Within AM05, In2GaAl2P5 (space group Cm) (-3% biaxial strain in the (001) plane, other dimensions held) is found to have a hole mass (harmonic mean over directions) of 0.265 m_e. TaNbO$_5$ (space group P2/m) was studied in PBE (remark: doubtful), where its hole mass (harmonic mean over directions) equals 5.438 m_e. Within PBEsol, lanthanum zinc titanate (La$_2$ZnTiO$_6$) (space group Fm$\bar{3}$m) (remark: doubtful) is found to have a hole mass (harmonic mean over directions) of 0.756 m_e. Within r2SCAN+D3(BJ), monoclinic In3 S1 Se1 Te1 (space group Cm) (pressurized to 3 GPa) is found to have a hole mass (harmonic mean over directions) of 0.269 m_e. ordered Cd$_{0.125}$Zn$_{0.875}$Te (space group R3m) (+2% biaxial strain in the (0001) plane) was studied in PBE+D4, where its hole mass (harmonic mean over directions) equals 0.228 m_e. Within RPBE, ordered AlP$_{0.2}$As$_{0.8}$ (space group R3m) (+1% biaxial strain in the (0001) plane) is found to have a hole mass (harmonic mean over directions) of 0.267 m_e. Within PBE, lanthanum scandate (LaScO$_3$) (space group P3m1) is found to have a hole mass (harmonic mean over directions) of 1.931 m_e. Within revPBE, ordered MgS$_{0.5}$Se$_{0.5}$ (space group P$\bar{4}$m2) (remark: doubtful) is found to have a hole mass (harmonic mean over directions) of 0.657 m_e. Within PBE, tetragonal Ruddlesden-Popper Sr$_3$Hf$_2$O$_7$ (space group I4/mmm) (+2.4% uniaxial strain along [110], other dimensions held) is found to have a hole mass (harmonic mean over directions) of 1.443 m_e, an energy relative to the unstrained cell of 5.829 meV/atom and a uniaxial stress, positive in tension of 5.385 GPa. Within PBE, ordered ZrSnS$_{3.5}$Se$_{0.5}$ (space group P3m1) (at 2 GPa) (remark: doubtful: the gap is so narrow that the bands may be inverted) is found to have a hole mass (harmonic mean over directions) of 0.275 m_e. Within PBEsol, Mg2Cd4S3Se3 (space group P3m1) (at 4 GPa) is found to have a hole mass (harmonic mean over directions) of 0.383 m_e. Sn$_3$S$_5$Se (space group P3m1) (at 1.5 GPa) was studied in LDA, where its hole mass (harmonic mean over directions) equals 0.474 m_e.